{"compound": "clean (100) surface of TiN", "system": "N atom (in C4H10N; bonded to 2 C, and to Ti of the surface) of the adsorbed product of the step SiH2(NEt2)2 → SiH2(NEt2)* + NEt2*, 0.86 nm⁻² coverage", "method": "r2SCAN ΔSCF on r2SCAN+rVV10 geometries", "remark": "not checked against measurements; the program warned about the relaxation's electronic state; the product may have lower forms", "initial-state part of the N 1s shift (relative to N bonded to 2 C and Si in gaseous SiH2(NEt2)2, after adding the adsorbate-free surface's work function) [eV]": -0.50}
{"compound": "bare cubic TaN(100), distorted", "system": "N atom (bonded to H, C and Si, and to Ta of the surface; one of 2 alike) of intact adsorbed SiH2(NHtBu)2, coverage 0.65 per nm²", "method": "r2SCAN ΔSCF on r2SCAN+rVV10 geometries", "remark": "not checked against measurements; the thin slab distorts; the surface is metastable, as it has a lower form; the slab is probably too thin, so it may be 0.4 eV off", "initial-state part of the N 1s shift (relative to N bonded to H, C and Si in gaseous SiH2(NHtBu)2, after adding the adsorbate-free surface's work function) [eV]": 1.96}